Computed values

When LuScGeSiO<sub>7</sub> [#1] is calculated with MACE-MPA-0 (machine-learned potential), the VRH shear modulus G is 59.65 GPa, the Young's modulus E in the Hill approximation is 157.4 GPa, the highest Γ-point phonon frequency of the simulation cell is 980.0 cm^-1, the E<sub>mix</sub> (ref. Sc<sub>2</sub>GeSiO<sub>7</sub> and Lu<sub>2</sub>GeSiO<sub>7</sub>, both Cm) is -0.874 meV per atom, the Poisson's ratio ν<sub>H</sub> in the Hill approximation is 0.320 and the longitudinal wave speed c<sub>L</sub> in a polycrystal is 6.624 km s⁻¹.